First-principles data

With DFT-r2SCAN, we obtain for interstitial F at the Σ5 (310)[001] symmetric tilt grain boundary in rock-salt TiN (most stable site, one solute atom per 0.57 nm²) a distance between the fluorine solute and its closest titanium neighbor of 1.90 Å, a distance between the fluorine solute and its closest nitrogen neighbor of 2.22 Å, a q_Bader of the F solute of -0.80 e and a fluorine solute atomic volume from Voronoi analysis of 10.6 Å3.